First-principles data

Q: What does r2SCAN+rVV10 give for vacancy-ordered double perovskite potassium hexachlorotitanate?
A: The field gradient Vzz (K) is 0.00 ×10²¹ V/m², the field gradient Vzz (Ti) is 0.00 ×10²¹ V/m², the field gradient Vzz (Cl) is 7.04 ×10²¹ V/m², the field gradient's asymmetry (Cl) is 0.00, the quadrupole coupling size (Cl) is 13.9 MHz and the highest NQR line (Cl) is 6.95 MHz.